| formula | case | functional | remark | result |
|---|---|---|---|---|
| pair of neutral Mg and Ag atoms in vacuum | stationary Ag atom bombarded by Mg at the stated lab energy, classical treatment, repulsive wall only, lowest state found | scalar-relativistic r²SCAN | not checked against measurements | Sn at 123 eV 134 eV Å²; Sn at 368 eV 240 eV Å²; Sn at 1225 eV 393 eV Å²; Sn at 3676 eV 563 eV Å² |
| amorphous HfO2 with 6.7 OH per nm², after replacing 1.7 OH per nm² by Cl | reaction OH(surface) + HCl(g) → Cl(surface) + H2O(g), 1.20 nm² cell | r²SCAN+rVV10 | not checked against measurements; a rebuilt layer, which a real surface needn't reach; one patch of a glass that a learned potential made | cumulative average reaction energy up to this coverage, starting from zero -0.54 eV; coverage-averaged reaction energy, 0.8 nm⁻² → this coverage -0.39 eV |